Computed values

At the r2SCAN+rVV10 level, Ba2ScGaS5 [Cmc21] shows an electron density-of-states effective mass of 0.77 m_e, a 300 K effective density of conduction-band states N_C of 1.7e+19 cm^-3, an energy separation between the two lowest conduction bands of 0.02 eV, an effective hole mass of 1.9 m_e, a hole density-of-states effective mass of 2.9 m_e and an effective valence band density of states (300 K) of 1.2e+20 cm^-3.
At the DFT (r2SCAN) level, GaTaMn2 [P4/mmm] shows a volume of 14 Å³/atom.